Computed values

Formula  Symmetry  Functional  Remark  ΔE$_{mix}$ vs. Cmc21 YAl$_{2}$N$_{3}$ and Cmc21 YGa$_{2}$N$_{3}$ [meV atom⁻¹]
GaAl$_{3}$Y$_{2}$N$_{6}$  No. 1  r2SCAN+rVV10  doubtful: it includes the strain energy of another functional's geometry  0.899